Calculated properties

DFT (r2SCAN) run on ZrLi2Na2Se4 (C2/m) finished: r2SCAN band gap before spin-orbit correction = 1.20 eV
DFT (r2SCAN) run on RuRh4 (R-3m) (remark: metallic, and in good metals electrons carry most of the heat) finished: Pugh's ductility index (B/G) = 1.69, v_l = 6.49 km/s, speed of sound (transverse waves) = 3.74 km/s, Debye-averaged speed of sound = 4.15 km/s, Debye temperature T_D = 517 K, minimum lattice thermal conductivity = 1.4 W/(m K) [experimental value: Rh0.8Ru0.2 (alloy, Fm-3m): Debye temperature 454.7 K (calorimetric, from 1.4 to 4.2 K data, low-temperature specific heat)]